Calculated properties

When the etch step (*N)SiF3 + H2O(g) → *NH + SiF3(OH)(g) (H2O breaking the last Si-N back bond; once the site has reacted with 2 HF) on amorphous Si3N4 with NH2 and NH surface densities of 4.3 and 4.3 nm⁻² (at the Si that starts bonded to F at 1.58, F at 1.58, F at 1.58 and N at 1.67 Å, whose 1.67 Å bond breaks, 1.16 nm² cell) is calculated with r²SCAN+rVV10 (remark: its edge-sharing tetrahedra may be unusually reactive; one patch of a glass that a learned potential made; one site of one small amorphous model; the surface is metastable, as it has a lower form), the highest occupied energy level of the slab relative to vacuum after the reaction step and removal of any gaseous product is -4.45 eV, the slab LUMO energy vs. vacuum after reaction, with any gas-phase product removed is -0.76 eV and the change in outward dipole moment per cell after the reaction step and removal of any gaseous product, relative to the surface before the step is 0.44 e Å. When an individual Mn atom on the (111) surface of Ag (unreacted with the surface) is calculated with RPBE (remark: the same calculation in r2SCAN+rVV10 missed its lab check), the E_bind vs. free atom (> 0 if bound) is 1.41 eV. When the recoil ejection of H2O from the surface of rearranged form of amorphous HfO2 with F, then modified (added HF: 1.7 per nm²) (kick along the outward normal to the group H2O as a whole, which has 1 O-Hf bond to the surface and whose O lies 0.58 Å below the highest atom, 1.19 nm² cell at 0 K, one trajectory after a recoil of 1.717 eV) is calculated with r²SCAN molecular dynamics (remark: may be off, as the trajectory didn't conserve energy well; a learned potential made the glass), the restoring force on H2O at 13.3 fs is 1.15 eV/Å, the restoring force on H2O at 28.3 fs is 0.80 eV/Å, the restoring force on H2O at 47.8 fs is 0.42 eV/Å and the restoring force on H2O at 71.8 fs is 0.19 eV/Å. When the N–H complex (N_O–H_i) in alpha-quartz germania (charge +1, spin 1/2, about C1 symmetry, nucleus: O with 2 Ge at 1.74 to 1.75 Å, 3.27 Å from the atom with the most spin) is calculated with DD-PBE0 on HSE06 geometries, the isotropic ¹⁷O HFCC is -3.33 MHz, the ¹⁷O dipolar hyperfine coupling T (A∥ = a_iso + 2T) is -1.32 MHz, the quadrupolar coupling constant χ of oxygen-17 is -7.34 MHz and the Voronoi atomic spin population ρ is 0.007 electrons.